C$_{10}$H$_{18}$Br$_{2}$N$_{4}$Te$_{2}$Sn (P$\bar{1}$) by DFT (LDA) (remark: doubtful) => electron effective mass 1.56 m_e
BeCd$_{5}$Te$_{6}$ (P3m1), ε$_{biax}$ = -2.4% in the (11$\bar{2}$0) plane by DFT-r2SCAN => electron effective mass 0.12 m_e
C$_{6}$H$_{2}$F$_{4}$O$_{2}$ (P2$_{1}$/c), under an applied pressure of 3 GPa by rVV10 => electron effective mass 0.59 m_e
CsMnBr3 (P63/mmc), +1% biaxial strain in the (0001) plane by HISS (remark: not the ground state) => electron effective mass 1.00 m_e